Simulation summary

## RbLaSnBr$_{6}$ (space group P312), ε$_{biax}$ = -1% in the (11$\bar{2}$0) plane
HSE06 results
calculated band gap: 4.28 eV

## Pb3Ge2Si (space group Imm2), on the lattice of Sn3Ge2Si
r2SCAN results
mean distance to the nearest neighbour: 2.492 Å
mean distance from the Pb site to its 4 nearest neighbours: 2.730 Å

## Ba$_{2}$AgAuO$_{4}$ (space group C2/m), [100]–[001] shear strain: +3.38%
PBE0+SOC results
calculated smallest direct gap: 3.028 eV
energy relative to the unstrained cell: 2.110 meV/atom
shear stress: 1.120 GPa

## CdBe$_{3}$S$_{3}$Se (space group Pmm2), uniaxial strain ∥ [100]: +3%, transverse dimensions constant
HSE06+BSE results
refractive index at 589 nm with excitons: 2.516

## MgPb$_{2}$ZnSe$_{4}$ (space group P$\bar{4}$2m)
PBEsol results
energy of formation: -0.54 eV per atom

## MoGe2 (space group Fddd)
r2SCAN results
density of states within about 0.2 eV of the Fermi level: 0.114 states/eV per atom

## Li$_{3}$GdAs$_{2}$ (space group P$\bar{3}$m1)
HSE06 results
calculated band gap: 0.28 eV

## ordered HgS$_{0.25}$Te$_{0.75}$ (space group P3m1)
Hartree-Fock results
volume: 35.4 Å³ per atom